Y₁₂Co₆Pb (Im3̄) / DFT-r2SCAN / electric field gradient Vzz at Pb: 0.00 ×10²¹ V/m²
Sc6Au2CO (Fm-3m) / DFT-r2SCAN / electric field gradient Vzz at Sc: -5.65 ×10²¹ V/m² / EFG asymmetry parameter η at the Sc site: 0.00 / magnitude of CQ(Sc): 30.0 MHz / max. NQR freq. (Sc): 6.44 MHz / electric field gradient Vzz at Au: 0.00 ×10²¹ V/m² / electric field gradient Vzz at C: 0.00 ×10²¹ V/m²
TiNi₁₄Zn (P4/mmm) / DFT-r2SCAN / electric field gradient Vzz at Ti: -1.35 ×10²¹ V/m² / EFG asymmetry parameter η at the Ti site: 0.00 / magnitude of CQ(Ti): 8.05 MHz / max. NQR freq. (Ti): 1.73 MHz / electric field gradient Vzz at Zn: 0.20 ×10²¹ V/m² / EFG asymmetry parameter η at the Zn site: 0.00
LaYRh4 (F-43m) / DFT-r2SCAN / electric field gradient Vzz at La: 0.00 ×10²¹ V/m² / electric field gradient Vzz at Y: 0.00 ×10²¹ V/m² / electric field gradient Vzz at Rh: -6.87 ×10²¹ V/m² / EFG asymmetry parameter η at the Rh site: 0.00